First-principles data

HSE06 on r2SCAN geometries gives Na interstitial at the Si-core 90° basal Shockley partial dislocation in C1 Si1 (space group P6₃mc) (4H polytype, Burgers vector 1/3⟨1-100⟩, line along ⟨11-20⟩, glide plane (0001), core structure: glide set, with the single-period reconstruction, one defect per 12.3 Å of line) (remark: the same calculation in r2SCAN missed its lab check in Si; the clean core has a lower form, which was corrected for) a binding energy to the dislocation in charge state +1 (positive = attractive) of 1.89 eV.

HSE06 ΔSCF predicts that a Zn atom (bonded to 4 O at 1.95 to 2.06 Å; 2.6 Å from the defect's centre; 1.8 Å into the amorphous InGaZn4O7 from the interface) at an O vacancy (charge +2; 0.6 Å into the amorphous InGaZn4O7 from the interface) in a stack of amorphous HfO₂ on an amorphous InGaZn₄O₇ substrate (remark: atoms' shifts narrowly missed their lab check; one small model of the interface; includes a wider rearrangement of the stack) has a Zn 2p core-electron binding energy shift (ΔCEBE), zeroed at the interior average of the amorphous InGaZn₄O₇ film without the defect of -0.11 eV.

B3LYP-D4/C-PCM gives aqueous Sc(OH)2(H2O)-OSi(OH)3 (before any attack on the bond shown by the dash) a Sc–O distance to the leaving group of 1.986 angstrom.

PBEsol at r2SCAN's lattice predicts that a Sc(Zr)-Si(Zr) pair in monoclinic ZrO₂ (space group P2₁/c) (charge -1, C1 symmetry, local vibrational mode: the highest of 3) (remark: its lab check passed, but had no case like this) has a harmonic frequency of 874 1/cm.

r2SCAN gives Sb migration by the vacancy mechanism in Os (space group P63/mmc) (on Os's site, paired with a vacancy of Os) (remark: not checked against measurements) an in-plane migration barrier, (001) plane of 3.51 eV, an Em (3D), upper bound of 3.66 eV, an energy of the highest solute–vacancy exchange transition state above the lowest-energy solute–vacancy pair of 1.05 eV and a solute–vacancy binding energy (positive = attractive) of 1.00 eV.

B3LYP-D4/C-PCM predicts that the third transition state in the aqueous cleavage of the Si-Si bond of SiH(NH2)2-SiH3 (a cluster model of silicon-rich nitride) by HF (3 further explicit waters, etchant at 1 mol/L, associative path; at this point: Si-O forms) has a length of the Si–Si bond to the leaving group of 2.335 angstrom, an imag. freq. (abs. value) of 85 1/cm, a d(Si–O) of the forming bond of 2.738 angstrom and an angle θ between the incipient bond and the bond to the leaving group (LG) of 70 degrees.

PBEsol predicts that the band of the symmetric C-H stretch of CH3 bonded to C (2 modes per cell) at the reacting site after the step O-H* + Ru(EtCp)(dmpd) → O-Ru(dmpd)* + EtCpH (dmpd = 2,4-dimethylpentadienyl) on OH-terminated α-cristobalite SiO₂(101) with 4.9 single Si-OH groups per nm² (1.6 nm² supercell) (remark: not checked against measurements; the product may have lower forms; rough, from few k-points) has an in-plane infrared intensity Ix + Iy per cell of 29 km/mol.

ωB97X-D3(BJ) predicts that the product complex (PC) of the gas-phase protolysis reaction Hf(N(CH₃)₂)4 + N₂H₄ → Hf(N(CH₃)₂)3(NH₂NH) + HN(CH₃)₂ (2S+1 = 1) has a Hf-N internuclear distance for the bond broken in going from reactants to products of 2.49 angstrom, a MBO(Hf–N) for the bond broken during the reaction of 0.27, a H-N internuclear distance for the bond broken in going from reactants to products of 3.02 angstrom, a MBO(H–N) for the bond broken during the reaction of 0.00, a distance between the Hf and N atoms that become bonded in the reaction of 2.12 angstrom and a Mayer bond order for the hafnium–nitrogen bond established in the course of the reaction of 1.23.

HSE06 gives the Pt(Ga) defect in Ga1 N1 (charge +1, spin 1, about Cs symmetry, nucleus: Ga with 4 N at 1.93 to 1.96 Å, 3.18 Å from the atom with the most spin, mean of 2 alike) (remark: the ground state is unsure; the isotropic part lacks core polarization) a Fermi contact term for ⁶⁹Ga of -4.85 MHz and a b(⁶⁹Ga) (axial hf term, A∥ = a + 2b) of -1.07 MHz.

LAK with a full core hole on r2SCAN geometries predicts that a hydroxyl's O at interstitial H (charge +1) in amorphous Ga-Zn oxide (Ga:Zn = 5:1) (remark: such values missed their lab check; a learned potential made the glass; some sites include a lasting rearrangement of the glass) has a standard deviation (1σ) of the O K-edge absorption centroid shift over 33 sites of 0.29 eV, an O K-edge NEXAFS centroid shift from the defect-free reference at the same atom, averaged over 24 sites with 2 Ga nearest neighbors of 1.09 eV, a 3-site average of the K-edge NEXAFS centroid shift for O bonded to 2 Ga and 1 Zn, with respect to the same atom in the defect-free cell of 0.60 eV and a 4-site average of the K-edge NEXAFS centroid shift for O bonded to 1 Ga and 1 Zn, with respect to the same atom in the defect-free cell of 0.84 eV.

r2SCAN gives a free-standing 1.13 nm thick (101) film of Al3Ti (space group I4/mmm) (D022 structure, 13 atomic layers, both faces Al-terminated and cut 0.87 Å above the next Al layer, 300 K, current along [010]) (remark: not checked against measurements) a Sharvin conductance per unit width of 6.25 G₀/nm, a G_ballistic/A of 0.427 ×10¹⁵ S/m², a ballistic conductance per unit area normalised by its bulk value of 0.774 and a conductivity ratio σ/σ_bulk assuming equal, constant relaxation times of 0.631.

r2SCAN gives a regular Ge-Ge bond near the nitrogen-incorporated GeO₂/Ge(001) interface (z = 1.1 Å into Ge, with z = 0 at interface 2) (remark: one site in one model; one charge is only metastable; the same calculation in HSE06 missed its lab check) a +2/0 trap level above the germanium valence band edge of -0.72 eV.